{"compound": "amorphous Si3N4 with NH2 and NH surface densities of 4.3 and 4.3 nm⁻²", "system": "etch step (*N)2SiF2 + HF(g) + H2O(g) → (*N)SiF3 + *NH + H2O(g) (HF breaking the Si-N back bond, with H2O as the proton's relay; once the site has reacted with 1 HF), Si site with initial bond lengths Si-F 1.59, 1.60 Å and Si-N 1.71, 1.73 Å, breaking the 1.71 Å bond, 1.16 nm² cell", "method": "r2SCAN+rVV10", "remark": "this method missed its lab check on barriers; a proton is already shared or passed in the adsorbed state; its edge-sharing tetrahedra may be unusually reactive; one patch of a glass that a learned potential made; one site of one small amorphous model; the surface is metastable, as it has a lower form", "ΔE‡ relative to the adsorbed reactants [eV]": 1.49}
{"compound": "bare (110)-oriented GaAs substrate", "system": "etch step (*As)2(*AsBr)GaBr → the surface without it + GaBr(g) (GaBr leaving; once the site has reacted with 1 Br2), 1.35 nm² slab model", "method": "HSE06-D3(BJ)//r2SCAN+rVV10", "remark": "not checked against measurements; a spin crossing wasn't calculated; a structure isn't fully relaxed; it's only for a move to another site; its electronic state is in doubt; the saddle may be that of another motion", "activation energy [eV]": 2.67, "backward barrier from the surface-bound products [eV]": 1.01}
{"compound": "bare β-Mo2N(001)", "system": "etch step *NH2 + *NH → *N + NH3(g) (NH3 forming from NH2 and a neighbouring NH; once the site has reacted with 3 HBr), 1.44 nm² cell", "method": "rev-vdW-DF2//r2SCAN+rVV10", "remark": "not checked against measurements; its electronic state is in doubt; other bonds change too; r2SCAN+rVV10's magnetism here may be an artefact; the initial surface may have a lower form; the surface is metastable, as it has a lower form", "activation energy [eV]": 1.76, "backward barrier from the adsorbed product state [eV]": 1.48}
{"compound": "Cl-passivated Ge(001)-(2×1)", "system": "reaction GeCl2(g) + Cl* → GeCl3* (insertion in a surface bond) at a surface Ge atom, lateral cell area of 2.56 nm²", "method": "ωB97M-V//r2SCAN+rVV10", "remark": "not checked against measurements", "forward reaction barrier from the adsorbed state [eV]": 0.74, "TS energy vs. separated reactants [eV]": 0.39, "reverse activation energy [eV]": 1.20, "maximum uphill energy along the reaction pathway, from any state to any later one [eV]": 0.74}
{"compound": "bare anatase TiO2(001)", "system": "etch step CF3I(g) → CF3 (on 1 O and 1 Ti) + I (on 1 Ti), with the surface's Ti-O parted (CF3I breaking its C-I bond), 1.28 nm² cell", "method": "r2SCAN+rVV10", "remark": "not checked against measurements; the surface is metastable, as it has a lower form", "intrinsic barrier from the adsorbed state [eV]": 1.78, "ETS relative to the separated reactants [eV]": 0.91, "reverse activation energy [eV]": 3.62}
{"compound": "vitreous GeSe", "system": "reaction Ge-Ge + H2S → Ge-SH + H-Ge of one molecule with one Ge-Ge bond, one site selected for a low-lying transition state, d(Ge–Ge) = 2.6 Å, attacked Ge with 2 Se and 1 Ge neighbors, leaving Ge with 2 Se and 2 Ge, ∠ at the latter = 103°, 110° and 127° from this bond", "method": "PBE0-D3(BJ) on r2SCAN+rVV10 geometries", "remark": "barely checked against measurements; a learned potential made the glass; other bonds change too; probably about 0.2 eV too low, to judge by coupled cluster on molecules", "activation barrier ΔE‡ referenced to the molecule's most stable precursor state at the bond [eV]": 0.50}
{"compound": "α-cristobalite SiO2(101) with single silanols (one OH per surface Si) at 4.9 per nm²", "system": "reaction O-Co(C5H5)* + H2 → O-CoH* + CpH (co-reactant's ligand exchange; following O-H* + CoCp2 → O-Co(C5H5)* + CpH; the grafted Co is bonded to one O and one OH of the surface), lateral cell area of 1.63 nm²", "method": "RPBE//r2SCAN+rVV10", "remark": "r2SCAN+rVV10 missed its lab check on barriers; a spin crossing wasn't calculated; the reference surface isn't in its lowest form", "forward reaction barrier from the adsorbed state [eV]": 0.73, "backward barrier from the adsorbed products [eV]": 0.16, "overall reaction barrier, maximum energy rise from any state to a subsequent state, including product desorption [eV]": 1.36}
{"compound": "clean Si(111)-2×2 with adatoms", "system": "reaction Al(CH3)3(g) → Al(CH3)2* + CH3* (dissociative adsorption; Al(CH3)2 goes to the Si rest atom and CH3 to the Si adatom) at an adatom and the nearest rest atom (bare Si and bare Si), 1.54 nm² cell", "method": "r2SCAN+rVV10", "remark": "this method missed its lab check on barriers", "forward reaction barrier from the adsorbed state [eV]": 0.20, "TS energy vs. separated reactants [eV]": -0.95, "reverse activation energy [eV]": 1.37}
{"compound": "single WSe2 layer", "system": "etch step O3(g) → O (on 1 Se) + O2 (near the surface, with no covalent bond to it) (O3 breaking its O-O bond), A = 1.51 nm² per surface cell", "method": "rev-vdW-DF2//r2SCAN+rVV10", "remark": "not checked against measurements; a spin crossing wasn't calculated", "intrinsic barrier from the adsorbed state [eV]": 0.67, "ETS relative to the separated reactants [eV]": 0.34, "effective activation energy Ea,eff (largest uphill climb from any state to a later one) [eV]": 0.67}
{"compound": "bare TiN(100) facet", "system": "reaction SiCl3* → SiCl2* + Cl* (further dissociation; following Si2Cl6 → SiCl3* + SiCl3*; the grafted Si is bonded to no atom of the surface; SiCl3 = trichlorosilyl), lateral cell area of 1.16 nm²", "method": "rev-vdW-DF2//r2SCAN+rVV10", "remark": "not checked against measurements; its electronic state is in doubt", "activation energy [eV]": 0.68, "reverse activation energy [eV]": 0.60}
{"compound": "clean w-ZnO(10-10)", "system": "ligand transfer O* + BF3 → O-BF2* + F*, which hands F to a top Zn atom (originally bonded to 3 O), A = 1.34 nm² per surface cell", "method": "r2SCAN+rVV10", "remark": "not checked against measurements; a higher saddle may lie on the way", "intrinsic barrier from the adsorbed state [eV]": 0.50}
{"compound": "α-Al2O3(0001), hydroxylated, 15.3 bridging OH groups/nm²", "system": "reaction O-AlMeCl* + O3 → O-AlCl(CH2-OOOH)* (oxidant's insertion; following O-H* + AlMe2Cl → O-AlMeCl* + CH4; the grafted Al is bonded to one O and two OH of the surface), lateral cell area of 1.37 nm²", "method": "HSE06-D3(BJ)//r2SCAN+rVV10", "remark": "not checked against measurements; a barrierless path may exist; one determinant describes ozone poorly", "forward reaction barrier from the adsorbed state [eV]": 0.19, "TS energy vs. separated reactants [eV]": 0.08, "reverse activation energy [eV]": 2.40, "maximum uphill energy along the reaction pathway, from any state to any later one [eV]": 0.19}
{"compound": "otherwise clean InAs(001)-β2(2×4) surface", "system": "reaction AsH3(g) + Cl* → AsH2* + HCl(g) (exchange with a surface group; the molecule's H atom bonds to the surface group's Cl atom, and the rest of the molecule stays on the surface) at a surface In atom at the trench's edge, co-adsorbed H on an adjacent As, slab supercell with 2.96 nm² surface area per side", "method": "r2SCAN+rVV10", "remark": "not checked against measurements; the barrier may be largely the molecule's release from another site", "forward reaction barrier from the adsorbed state [eV]": 1.41, "TS energy vs. separated reactants [eV]": 0.76, "backward barrier from the adsorbed products [eV]": 0.79}
{"compound": "otherwise clean GaSb(110)", "system": "reaction C2H5* + H* → C2H6(g) (recombinative desorption) at two bonded surface atoms (Ga-C2H5 and Sb-H), 1.58 nm² cell", "method": "ωB97M-V//r2SCAN+rVV10", "remark": "r2SCAN+rVV10 missed its lab check on barriers", "activation energy [eV]": 1.56, "backward barrier from the adsorbed products [eV]": 2.10}
{"compound": "otherwise H-passivated diamond(001)-2×1", "system": "reaction PH2* → PH* + H* (decomposition of an adsorbed fragment; the group's H moves to a surface C atom that is bonded to its site) at the two atoms of one dimer (C-PH2 and bare C), lateral cell area of 1.01 nm²", "method": "ωB97M-V//r2SCAN+rVV10", "remark": "r2SCAN+rVV10 missed its lab check on barriers", "activation energy [eV]": 0.81, "reverse activation energy [eV]": 1.90}
{"compound": "H-terminated 4H-SiC(0001) (one H per surface Si atom)", "system": "etch step (*C)3Si• + HF(g) → (*C)3SiF + H(g) (the dangling bond taking F from HF), 0.98 nm² slab model", "method": "rev-vdW-DF2//r2SCAN+rVV10", "remark": "r2SCAN+rVV10 missed its lab check on barriers; a lower path may exist; on the hexagonally stacked one of this polytype's two terraces; semilocal DFT tends to lower or remove radicals' barriers", "ΔE‡ relative to the adsorbed reactants [eV]": 0.88, "ETS (relative to separated reactants) [eV]": 0.68, "backward barrier from the surface-bound products [eV]": 1.05}
{"compound": "α-phase AlF3(11-20)", "system": "ligand transfer F* + SiCl4 → Cl* + SiFCl3, which hands Cl to a top Al atom (originally bonded to 5 F), A = 1.39 nm² per surface cell", "method": "r2SCAN+rVV10", "remark": "this method missed its lab check on barriers", "intrinsic barrier from the adsorbed state [eV]": 0.31, "ETS relative to the separated reactants [eV]": -0.48, "backward barrier from the adsorbed product state [eV]": 0.39}
{"compound": "hydroxylated rutile SnO2(110), with 4.7 terminal OH and 4.7 bridging OH per nm²", "system": "reaction O-SnMe3* + H2O → O-SnMe2(OH)* + CH4 (co-reactant's ligand exchange; following O-H* + SnMe4 → O-SnMe3* + CH4; the grafted Sn is bonded to one O of the surface), 1.29 nm² cell", "method": "HSE06-D3(BJ)//r2SCAN+rVV10", "remark": "r2SCAN+rVV10 missed its lab check on barriers; other bonds change too; sensitive to the slab's thickness", "forward reaction barrier from the adsorbed state [eV]": 1.63, "TS energy vs. separated reactants [eV]": 0.92, "backward barrier from the adsorbed products [eV]": 2.01}
{"compound": "otherwise clean InN(10-10)", "system": "reaction SiH3* + H* → SiH2* + H2(g) (elimination from an adsorbed fragment; the group's H leaves with the other site's H) at two bonded surface atoms (In-H and N-SiH3), 1.61 nm² cell", "method": "HSE06-D3(BJ)//r2SCAN+rVV10", "remark": "not checked against measurements; no saddle was found", "activation energy [eV]": 2.24}
{"compound": "NiCl2(10-14) surface", "system": "ligand transfer Cl* + CH3COOH → CH3COO* + HCl, which hands CH3COO to a top Ni atom (originally bonded to 5 Cl), A = 1.44 nm² per surface cell", "method": "ωB97M-V//r2SCAN+rVV10", "remark": "r2SCAN+rVV10 missed its lab check on barriers", "intrinsic barrier from the adsorbed state [eV]": 1.09, "ETS relative to the separated reactants [eV]": 0.07, "backward barrier from the adsorbed product state [eV]": 0.02, "overall activation energy with desorption included, taken as the largest climb from any state to a later one [eV]": 1.24}
{"compound": "HfF4(100)", "system": "ligand transfer F* + WCl6 → Cl* + WFCl5, which hands Cl to a top Hf atom (originally bonded to 6 F), 1.52 nm² cell", "method": "r2SCAN+rVV10", "remark": "this method missed its lab check on barriers", "intrinsic barrier from the adsorbed state [eV]": 0.81, "ETS relative to the separated reactants [eV]": -0.10, "backward barrier from the adsorbed product state [eV]": 0.79}
{"compound": "otherwise clean InSb(110) surface", "system": "reaction AsH3(g) + Cl* → AsH2* + HCl(g) (exchange with a surface group; the molecule's H atom bonds to the surface group's Cl atom, and the rest of the molecule stays on the surface) at a surface In atom, co-adsorbed H on an adjacent Sb, slab supercell with 1.80 nm² surface area per side", "method": "RPBE//r2SCAN+rVV10", "remark": "not checked against measurements; a higher saddle may lie on the way; the barrier may be largely the molecule's release from another site", "forward reaction barrier from the adsorbed state [eV]": 1.70, "TS energy vs. separated reactants [eV]": 1.61, "backward barrier from the adsorbed products [eV]": 1.01}
{"compound": "vitreous TeO2", "system": "reaction Te-O + NH3 → Te-NH2 + H-O of one molecule with one Te-O bond, a single 2.12 Å bond, picked for its low product energy, between the attacked Te (bound to 4 O) and the leaving O (bound to 2 Te, bond angle 141°)", "method": "r2SCAN on r2SCAN+rVV10 geometries", "remark": "barely checked against measurements; a learned potential made the glass; other bonds change too; probably about 0.2 eV too low, to judge by coupled cluster on molecules; the highest of 2 saddles", "activation barrier ΔE‡ referenced to the molecule's most stable precursor state at the bond [eV]": 0.05}
{"compound": "hydroxylated monoclinic HfO2(001), with 7.6 bridging OH per nm²", "system": "reaction O-H* + O-AlMe(OiPr)* → (O)2Al(OiPr)* + CH4 (later ligand exchange; following O-H* + AlMe2(OiPr) → O-AlMe(OiPr)* + CH4; the grafted Al is bonded to two O and one OH of the surface), lateral cell size 1.06 nm²", "method": "rev-vdW-DF2//r2SCAN+rVV10", "remark": "r2SCAN+rVV10 missed its lab check on barriers", "activation energy [eV]": 0.95, "backward activation energy from the adsorbed product complex [eV]": 1.09}